First-principles data

We ran r2SCAN+rVV10, against HSE06's band edges on Se vacancy in chalcopyrite CuAlSe2 (I-42d) and found that its defect's donor level, below the conduction-band bottom is 2.05 eV, its defect's acceptor level, above the valence-band top is 1.59 eV and its defect's deepest level, from the nearer band edge is 0.74 eV.